Simulation summary

wurtzite BeO with Mg on 8.33% of the cation sites, stress-free, one quasi-random Be44Mg4O48 cell, uniform polarization reversal through the layered hexagonal structure; r²SCAN (remark: not checked against measurements); activation barrier for ferroelectric switching 252.4 meV per formula unit; reaction energy of polarization switching, E_final − E_initial, without dopant rearrangement 0.3 meV per formula unit
polar orthorhombic (Pca21) HfO2 with Al on 3.12% of the cation sites, Y on 3.12% of the cation sites and compensating vacancies on 1.56% of the O sites, stress-free, one quasi-random Hf30AlYO63 cell, uniform polarization reversal with oxygen crossing the cation planes, through Pbcm; r2SCAN+rVV10 (remark: not checked against measurements); activation barrier for ferroelectric switching 148.0 meV per formula unit; reaction energy of polarization switching, E_final − E_initial, without dopant rearrangement -0.7 meV per formula unit; half of the polarisation reversal 2P_s along the c-axis 70.4 μC/cm2
polar orthorhombic (Pca21) ZrO₂ with Sn on 6.25% of the cation sites, -2% biaxially strained (111) film, disorder represented by a single Zr₃₀Sn₂O₆₄ SQS, concerted polarization flip, polar and spacer layers exchanging roles; GGA-PBEsol (remark: not checked against measurements); activation barrier for ferroelectric switching 31.1 meV per formula unit; reaction energy of polarization switching, E_final − E_initial, without dopant rearrangement 0.0 meV per formula unit; half of the polarisation reversal 2P_s along the c-axis 57.7 μC/cm2
wurtzite AlN with Zn on 16.7% of the cation sites and Zr on 16.7% of the cation sites, (0001) film at 0% biaxial strain, one quasi-random Al32Zn8Zr8N48 cell, lowest unconstrained path found for polarization reversal in 48 formula units; r2SCAN+rVV10 (remark: not checked against measurements); activation barrier for ferroelectric switching 73.3 meV per formula unit
polar orthorhombic (Pca21) Hf0.5Zr0.5O2 with Be on 3.12% of the cation sites and compensating vacancies on 1.56% of the O sites, (111) film at -2% biaxial strain, one quasi-random Zr16Hf15BeO63 cell, uniform polarization reversal through the tetragonal structure; r²SCAN (remark: not checked against measurements; the tetragonal structure is distorted); activation barrier for ferroelectric switching 33.0 meV per formula unit; reaction energy of polarization switching, E_final − E_initial, without dopant rearrangement 17.2 meV per formula unit; half of the polarisation reversal 2P_s along the c-axis 43.4 μC/cm2
Ca and Hf co-doped wurtzite AlN (8.33% and 8.33% of cation sites, respectively), (0001) film, εxx = εyy = 0%, single SQS cell (Al₄₀Ca₄Hf₄N₄₈), lowest unconstrained switching pathway found, 48 f.u. switched; LDA (remark: not checked against measurements); activation barrier for ferroelectric switching 74.0 meV per formula unit
hafnium-doped wurtzite AlN (6.25% of the cation sites) with 2.08% compensating cation vacancies, (0001) film, εxx = εyy = +2%, single SQS cell (Al₄₄Hf₃N₄₈), lowest unconstrained switching pathway found, 48 f.u. switched; LDA (remark: not checked against measurements); activation barrier for ferroelectric switching 70.7 meV per formula unit
polar orthorhombic (Pca21) HfO₂ with Ti on 12.5% of the cation sites, biaxially strained (0%) (111) film, single Hf₂₈Ti₄O₆₄ SQS, coherent polarization reversal through the tetragonal structure; HSE06 on r2SCAN+rVV10 geometries (remark: not checked against measurements; the tetragonal structure is distorted); activation barrier for ferroelectric switching 50.4 meV per formula unit
Mg and Si co-doped wurtzite AlN (8.33% and 8.33% of cation sites, respectively), (0001) layer under equibiaxial strain of -1%, one Al₄₀Mg₄Si₄N₄₈ special quasi-random cell, domain-wall-free polarity inversion through the h-BN-like layered structure; LDA (remark: not checked against measurements); activation barrier for ferroelectric switching 468.1 meV per formula unit; reaction energy of polarization switching, E_final − E_initial, without dopant rearrangement 2.0 meV per formula unit; half of the polarisation reversal 2P_s along the c-axis 141.3 μC/cm2
Y-substituted wurtzite AlN (8.33% cation-site substitution), (0001) layer under equibiaxial strain of +2%, one Al₄₄Y₄N₄₈ special quasi-random cell, domain-wall-free polarity inversion through the h-BN-like layered structure; GGA-PBEsol (remark: not checked against measurements); activation barrier for ferroelectric switching 232.3 meV per formula unit; reaction energy of polarization switching, E_final − E_initial, without dopant rearrangement 0.4 meV per formula unit
Be and Si co-doped wurtzite AlN (4.17% and 4.17% of cation sites, respectively), zero stress, one Al₄₄Be₂Si₂N₄₈ SQS supercell, coherent switching path through the planar layered-hexagonal structure; HSE06 on r2SCAN+rVV10 geometries (remark: not checked against measurements); activation barrier for ferroelectric switching 238.4 meV per formula unit
Mn-substituted wurtzite ZnO (16.7% cation-site substitution), fully relaxed, one Zn₄₀Mn₈O₄₈ SQS, lowest unconstrained polarization switching pathway found for 48 f.u.; LDA (remark: not checked against measurements; a structure has almost no gap, so the k-mesh may be too coarse; an electronic state is unsure); activation barrier for ferroelectric switching 63.5 meV per formula unit
polar Pca2₁ phase of HfO₂ with 12.5 cat.% Al and compensating vacancies on 3.12% of O sites, 0% biaxially strained (111) film, disorder represented by a single Hf₂₈Al₄O₆₂ SQS, concerted polarization flip, polar and spacer layers exchanging roles; LDA (remark: not checked against measurements; a more distorted form of the stress-free polar phase is lower; another path to the same state is lower); activation barrier for ferroelectric switching 15.2 meV per formula unit
Zn and Zr co-doped wurtzite AlN (8.33% and 8.33% of cation sites, respectively), (0001) layer under equibiaxial strain of +3%, one Al₄₀Zn₄Zr₄N₄₈ special quasi-random cell, domain-wall-free polarity inversion through the h-BN-like layered structure; r2SCAN+rVV10 (remark: not checked against measurements); activation barrier for ferroelectric switching 172.6 meV per formula unit; reaction energy of polarization switching, E_final − E_initial, without dopant rearrangement -2.3 meV per formula unit; half of the polarisation reversal 2P_s along the c-axis 109.7 μC/cm2
N-substituted o-HfO₂ (Pca2₁, polar) with N on 3.12% of anion sites and compensating vacancies on 1.56% of O sites, (111) film strained +2% biaxially, Hf₃₂O₆₁N₂ model cell, uniform switching in which each polar layer turns spacer and each spacer turns polar; GGA-PBEsol (remark: not checked against measurements; another path to the same state is lower); activation barrier for ferroelectric switching 81.4 meV per formula unit
wurtzite AlN with Li on 12.5% of the cation sites and Ta on 12.5% of the cation sites, stress-free, one quasi-random Al36Li6Ta6N48 cell, uniform polarization reversal through the layered hexagonal structure; r2SCAN+rVV10 (remark: not checked against measurements); activation barrier for ferroelectric switching 75.0 meV per formula unit; reaction energy of polarization switching, E_final − E_initial, without dopant rearrangement -40.4 meV per formula unit; half of the polarisation reversal 2P_s along the c-axis 110.3 μC/cm2
polar Pca2₁ phase of Hf₀.₅Zr₀.₅O₂ with 6.25 cat.% Gd and compensating vacancies on 1.56% of O sites, +2% biaxially strained (001) film, disorder represented by a single Hf₁₅Zr₁₅Gd₂O₆₃ SQS, concerted polarization flip, polar and spacer layers exchanging roles; HSE06 on r2SCAN+rVV10 geometries (remark: not checked against measurements; the path passes a structure below both polar states; probably an upper bound; may be too low, as this method's own top may lie elsewhere); activation barrier for ferroelectric switching 6.6 meV per formula unit
wurtzite GaN with Zn on 25% of the cation sites and Mo on 8.33% of the cation sites, stress-free, one quasi-random Ga32Zn12Mo4N48 cell, lowest unconstrained path found for polarization reversal in 48 formula units; r2SCAN+rVV10 (remark: not checked against measurements; an electronic state is unsure; a structure has almost no gap, so the k-mesh may be too coarse); activation barrier for ferroelectric switching 100.5 meV per formula unit
N-substituted o-ZrO₂ (Pca2₁, polar) with N on 3.12% of anion sites and compensating vacancies on 1.56% of O sites, (111) film at 0% biaxial strain, Zr32O61N2 cell, lowest unconstrained path found for polarization reversal in 32 formula units; HSE06 on r2SCAN+rVV10 geometries (remark: not checked against measurements; its saddle is one of uniform reversal); activation barrier for ferroelectric switching 31.7 meV per formula unit
polar Pca2₁ phase of Hf₀.₅Zr₀.₅O₂ with 3.12 cat.% Ba and compensating vacancies on 1.56% of O sites, -2% biaxially strained (001) film, disorder represented by a single Zr₁₆Hf₁₅BaO₆₃ SQS, concerted polarization flip, polar and spacer layers exchanging roles; GGA-PBEsol (remark: not checked against measurements); activation barrier for ferroelectric switching 72.4 meV per formula unit; reaction energy of polarization switching, E_final − E_initial, without dopant rearrangement 35.2 meV per formula unit; half of the polarisation reversal 2P_s along the c-axis 55.5 μC/cm2
polar orthorhombic (Pca21) Hf₀.₅Zr₀.₅O₂ with Sn on 6.25% of the cation sites, (001) film, εxx = εyy = -2%, single SQS cell (Hf₁₅Zr₁₅Sn₂O₆₄), lowest unconstrained switching pathway found, 32 f.u. switched; HSE06 on r2SCAN+rVV10 geometries (remark: not checked against measurements; the path passes a structure below both polar states); activation barrier for ferroelectric switching 34.2 meV per formula unit
Mg and Si co-doped wurtzite GaN (16.7% and 16.7% of cation sites, respectively), (0001) film, εxx = εyy = -2%, single SQS cell (Ga₃₂Mg₈Si₈N₄₈), lowest unconstrained switching pathway found, 48 f.u. switched; r²SCAN (remark: not checked against measurements); activation barrier for ferroelectric switching 107.3 meV per formula unit
polar orthorhombic (Pca21) ZrO2 with Sr on 6.25% of the cation sites and compensating vacancies on 3.12% of the O sites, (001) film at -2% biaxial strain, one quasi-random Zr30Sr2O62 cell, uniform polarization reversal with oxygen crossing the cation planes, through Pbcm; r2SCAN+rVV10 (remark: not checked against measurements); activation barrier for ferroelectric switching 106.7 meV per formula unit; reaction energy of polarization switching, E_final − E_initial, without dopant rearrangement 0.0 meV per formula unit; half of the polarisation reversal 2P_s along the c-axis 60.3 μC/cm2
polar orthorhombic (Pca21) ZrO₂ with Al on 3.12% of the cation sites and V on 3.12% of the cation sites, zero stress, one Zr₃₀AlVO₆₄ SQS supercell, coherent switching, oxygen moving across the cation planes, Pbcm pathway; GGA-PBEsol (remark: not checked against measurements); activation barrier for ferroelectric switching 127.4 meV per formula unit; reaction energy of polarization switching, E_final − E_initial, without dopant rearrangement -2.3 meV per formula unit; half of the polarisation reversal 2P_s along the c-axis 73.9 μC/cm2